Computed values

## interstitial-type H defect near the boundary of non-crystalline HfO2 on non-crystalline InGaZnO4, 1.9 Å into the amorphous InGaZnO4 from interface 1, bonded to 1 O at charge +1, bonded to 1 O at charge -1, Fermi level at the VBM of amorphous InGaZnO4, against H2 molecules
HISS results
remark: one site in one model; the H stays a proton, with its electrons on the stack's own atoms; a charge may be bound only by the small cell; not checked against measurements
E_f (q = 0): 0.55 eV

## F at an interstitial site in amorphous In-Ga oxide (In:Ga = 3:1 at. ratio), fluoride site in the -1 state, F–cation distances 2.05 Å (Ga), 2.07 Å (Ga), 2.19 Å (In), EF at the CB edge, w.r.t. ½F2
HISS results
remark: a learned potential made the glass; not checked against measurements; one site in one model
E_f (q = -1): -2.96 eV

## surface-bound SiI2CH2CHCH2 on silicon-terminated CoSi2(111)
rev-vdW-DF2 results
remark: this method missed its lab check
ΔE_form (ref. CH4(g), SiH4(g), HI(g), H2(g)): -0.27 eV

## Hf(cyclo[CCHCHCHCH])Cl3 adsorbed on Si-terminated HfSi(210) (axes b < c < a)
optB88-vdW//rev-vdW-DF2 results
remark: the same calculation in rev-vdW-DF2 missed its lab check
reaction energy to form it from solid hafnium and gaseous CH4, HCl and H2: -1.88 eV

## Co(CH3CH(CH2)NC(CH3)NCH(CH3)CH3)/Co(0001)
RPBE//rev-vdW-DF2 results
remark: the same calculation in rev-vdW-DF2 missed its lab check
reaction energy to form it from solid cobalt and gaseous CH4, NH3 and H2: 10.43 eV

## interstitial O2 in an amorphous In–Ga–Zn oxide with atomic ratio In:Ga:Zn = 4:1:1, site beside a cavity, triplet O2 when q = 0, no metal–O bond at either end, n-type limit with EF at the CBM, vs. O2 gas
HSE06 hybrid DFT results
remark: a learned potential made the glass; not checked against measurements, and a related check on crystals missed; without dispersion; one site in one model
E_f (q = 0): 1.19 eV
E_f (q = -1): 0.79 eV
E_f (q = -2): 0.10 eV

## V_O defect in the interface region of a-SiO2 on a-InGaZnO4, 0.1 Å from interface 2 in a-SiO2, coordinated by 2 In and 1 Si, EF at the a-InGaZnO4 VBM, chemical potential referenced to O2 molecules
HSE06 hybrid DFT results
remark: one site in one model; not checked against measurements
E_f (q = +1): 3.36 eV
E_f (q = 0): 4.68 eV

## surface-bound SiH3SiH on silicon-terminated NbSi2(10-12)
RPBE//rev-vdW-DF2 results
remark: the same calculation in rev-vdW-DF2 missed its lab check
formation energy with SiH4(g) and H2(g) as reference states: -0.51 eV